Computed values

ScNiGe (Pnma), element: Ni, temperature: 1200, vacancies: 2 | PET-MAD, by classical dynamics (remark: an upper limit) | log₁₀ Dtr of Ni (or upper bound) at 1200 K for a vacancy fraction of 2% on its sublattice (universal-potential MD) -8.30 cm²/s
CaThMn4Ge4 (Cmmm), (100) surface | DFT (r2SCAN) | work function Φ 2.9 eV
rhombohedral Mo₆Ni₇ (No. 166) | DFT (r2SCAN) | B0 260 GPa
Ba4Ir3O10 (Cmce) | DFT (r2SCAN) | theoretical density 8.41 g cm⁻³ | ΔE vs. competing phases -7 meV per atom | cohesive energy of the solid 5.38 eV atom⁻¹ | DOS at the Fermi level 0.07 per eV per atom
orthorhombic Ca₂Nd₂NiMnO₈ (No. 67) | DFT (r2SCAN) | heat of formation -2.9 eV atom⁻¹
Eu3InN (Pm-3m) | DFT (r2SCAN) | theoretical density 7.49 g cm⁻³ | ΔE vs. competing phases 18 meV per atom | cohesive energy of the solid 3.54 eV atom⁻¹ | DOS at the Fermi level 2.23 per eV per atom
rhombohedral AgPd₈Se₁₅ (No. 146) | r2SCAN+rVV10 | theoretical density 7.51 g cm⁻³ | ΔE vs. competing phases 56 meV per atom | cohesive energy of the solid 3.57 eV atom⁻¹ | DOS at the Fermi level 0.49 per eV per atom
rhombohedral Mg₂PdCu₃ (0001) surface (No. 166) | DFT (r2SCAN) | surface energy γ 1.4 J/m^2